Simulation summary

Sc3ZnAl2 (P4/mmm), (110) biaxial strain, ε∥ = +3%, ε⊥ = 0 by DFT-LDA => density of states within about 0.2 eV of the Fermi level 0.626 states/eV per atom, energy relative to the unstrained cell 20.73 meV/atom, mean in-plane stress, positive in tension 5.699 GPa
CrSn4 (Im-3m), at the lattice parameters of CrAl4 by HSE06 hybrid DFT => density of states within about 0.2 eV of the Fermi level 0.287 states/eV per atom, spin polarisation near the Fermi level 4.09 %, largest spin moment on one atom 2.339 μB